Simulation summary

compound & symmetry & case & theory & shortest He-Al distance [Å] & shortest He-Nb distance [Å] & distance of He from the nearest ideal Al site [Å] & length of He's hop [Å] \\
\hline
NbAl$_3$ (niobium trialuminide) & I4/mmm, no. 139 & migration of the He interstitial, highest-energy transition state of (001) in-plane migration, He with 3 Al and 1 Nb neighbors & DFT-r2SCAN & 1.91 & 1.99 & 1.56 & 2.31 \\